{"compound": "splitting of surface-bound MoBr into surface-bound Mo and Br on (112)-oriented, Si-terminated tetragonal MoSi2 predosed with oxygen to a surface density of 12.1 atoms/nm²", "system": "1.24 nm² cell", "method": "optB88-vdW//rev-vdW-DF2", "remark": "the same calculation in rev-vdW-DF2 missed its lab check on clean surfaces' barriers; the surface itself rearranges; the layer rearranges into a higher form than its reference, and a lower one may exist; an adsorbed atom has sunk below the surface; the layer has a lower arrangement that the search missed; may include a further rebuilding of the surface", "reverse activation barrier from the separately adsorbed products [eV]": 0.44}
{"compound": "the reaction Ru(PF3)5* → Ru(PF3)4* + PF3* on Ru(0001) precovered with 7.5 O per nm²", "system": "1.59 nm² cell", "method": "optB88-vdW//rev-vdW-DF2", "remark": "the same calculation in rev-vdW-DF2 missed its lab check on clean surfaces' barriers; an adsorbed state may be short-lived", "reverse activation barrier from the separately adsorbed products [eV]": 1.90}
{"compound": "reaction Ni(CH2CHCH2)(Cp)* → Ni(CH2CHCH2)* + (Cp)* on Ni/Si-terminated NiSi(111) precovered with 13.0 Si per nm²", "system": "1.16 nm² cell", "method": "RPBE//rev-vdW-DF2", "remark": "DFT didn't follow the whole path", "reverse activation barrier from the separately adsorbed products [eV]": 2.38, "energy of the activated complex relative to the reactant in the gas phase [eV]": 1.18}
{"compound": "SiH2Cl2* → SiH2Cl* + Cl* on Si-terminated C54-TiSi2(111) with 8.8 Br/nm² preadsorbed", "system": "1.36 nm² cell", "method": "r2SCAN+rVV10//rev-vdW-DF2", "remark": "the same calculation in rev-vdW-DF2 missed its lab check on clean surfaces' barriers; the surface itself rearranges; an adsorbed state may be short-lived; the layer has a lower arrangement that the search missed; counts from the reactant's rearranged layer; the top may be too high, as its layer is in a higher form than the reactant's; the search may have missed a lower arrangement of the layer; may include a further rebuilding of the surface; the layer is metastable; only an estimate, as no saddle converged", "reverse activation barrier from the separately adsorbed products [eV]": 2.47}
{"compound": "HI* dissociation into H* and I* on O-covered Mo(110) (10.7 O atoms nm⁻²)", "system": "1.12 nm² cell", "method": "RPBE//rev-vdW-DF2", "remark": "the layer rearranges into a lower form than its reference; the layer has a lower arrangement that the search missed; the saddle is mainly another motion than the bond's breaking", "reverse activation barrier from the separately adsorbed products [eV]": 1.96}
{"compound": "reaction Co(NO)* → Co* + NO* on Co/Si-terminated CoSi(100) precovered with 15.4 Si per nm²", "system": "1.17 nm² cell", "method": "r2SCAN+rVV10//rev-vdW-DF2", "remark": "the same calculation in rev-vdW-DF2 missed its lab check on clean surfaces' barriers; the surface itself rearranges; the layer rearranges into a higher form than its reference, and a lower one may exist; the energy of spin polarization is rev-vdW-DF2's; the program warned about an electronic state; the slab's lower magnetic state isn't used", "reverse activation barrier from the separately adsorbed products [eV]": 2.04}
{"compound": "reaction (Cp)* → cyclo[CCHCHCHCH]* + H* on Al/Ni-terminated NiAl(110) precovered with 12.8 Al per nm²", "system": "0.94 nm² cell", "method": "optB88-vdW//rev-vdW-DF2", "remark": "the same calculation in rev-vdW-DF2 missed its lab check on clean surfaces' barriers", "reverse activation barrier from the separately adsorbed products [eV]": 1.15, "difference in gas-referenced transition-state energy between the covered and clean surfaces (covered − clean) [eV]": 0.27}
{"compound": "the reaction Si2H6* + Cl* → SiH3SiH2* + HCl* on Rh(111) precovered with 4.0 Cl per nm²", "system": "1.01 nm² cell", "method": "optB88-vdW//rev-vdW-DF2", "remark": "the same calculation in rev-vdW-DF2 missed its lab check on clean surfaces' barriers; an adsorbed state may be short-lived; a bond is so stretched that an adsorbate may be little more than its pieces; the path may rise further; only an estimate, as no saddle converged; further bonds break past the saddle; the top lies below the separated reactants or products", "reverse activation barrier from the separately adsorbed products [eV]": 1.77}
{"compound": "reaction N2* → 2 N* on Si-terminated CoSi2(111) precovered with 16.1 Si per nm²", "system": "1.12 nm² cell", "method": "r2SCAN+rVV10//rev-vdW-DF2", "remark": "the same calculation in rev-vdW-DF2 missed its lab check on clean surfaces' barriers; the surface itself rearranges; the products may have a lower form, or attract", "reverse activation barrier from the separately adsorbed products [eV]": 1.24}
{"compound": "CH2* → CH* + H* on Ir(111) precovered with 5.8 I/nm²", "system": "1.03 nm² cell", "method": "r2SCAN+rVV10//rev-vdW-DF2", "remark": "the same calculation in rev-vdW-DF2 missed its lab check on clean surfaces' barriers; the saddle is mainly another motion than the bond's breaking", "reverse activation barrier from the separately adsorbed products [eV]": 0.86}